{"compound": "CdO", "space_group": "P63/mmc", "method": "sX-LDA", "theoretical band gap [eV]": 1.02, "experiment": "CdO (Fm-3m): optical gap = 2.5 eV"}
{"compound": "SrHOI", "space_group": "P6_3mc, No. 186", "system": "(11-20)-oriented surface, 10.5 Å thick layer", "method": "hybrid DFT (HSE06)", "theoretical smallest direct gap [eV]": 4.697}
{"compound": "MgY2Se3", "space_group": "I4/mmm", "system": "(110) surface, 11.2 Å film", "method": "DFT (LDA)", "remark": "doubtful: it includes the strain energy of another functional's geometry", "E_surf [J/m^2]": 0.70}
{"compound": "Fe2Pt2Ni5", "space_group": "C2/m", "method": "DFT (PBEsol)", "remark": "without LO-TO splitting", "highest Γ-point phonon frequency [1/cm]": 298}
{"compound": "BaLaPd2Ga2", "space_group": "P-3m1, No. 164", "method": "HSEsol", "density of states N(E) averaged over approximately EF ± 0.4 eV [states/eV per atom]": 0.645}
{"compound": "CaCu2GaGe", "space_group": "Imm2, No. 44", "method": "MACE-MPA-0 (machine-learned potential)", "min. optical phonon freq. at Γ (imag. as negative) [1/cm]": 73.82}
{"compound": "SnCdHg2S4", "space_group": "I-4, No. 82", "method": "hybrid DFT (HSE06)", "atomic volume [Å³ per atom]": 27.8}
{"compound": "VTaC2", "space_group": "P3, No. 143", "system": "substitutional Nb on the Ta site (Nb_Ta) (site 3 of 3), 1-in-9 replacement", "method": "hybrid DFT (HSE06)", "density of states N(E) averaged over approximately EF ± 0.4 eV [states/eV per atom]": 0.346}